First-principles data

Within GGA-PBEsol, Nb1 P2 Ta1 (space group Pmm2, No. 25) is found to have a N(E) within ~0.2 eV of E$_{F}$ of 0.182 states/eV per atom and a Fermi-surface average of v$_{F}$ of 3.439 10⁵ m/s.
Within GGA-PBEsol, RhCu (space group Cmmm) is found to have a N(E) within ~0.2 eV of E$_{F}$ of 1.228 states/eV per atom and a Fermi-surface average of v$_{F}$ of 3.609 10⁵ m/s.
Within PBE+D3(BJ), Hf1 S1 Te1 (space group R3m, No. 160) is found to have a N(E) within ~0.2 eV of E$_{F}$ of 0.211 states/eV per atom and a Fermi-surface average of v$_{F}$ of 4.538 10⁵ m/s.
Within vdW-DF-cx, a sheet of TiSnS2Se2 (on the lattice of HfSnS2Se2) is found to have a N(E) within ~0.2 eV of E$_{F}$ of 0.195 states/eV per atom.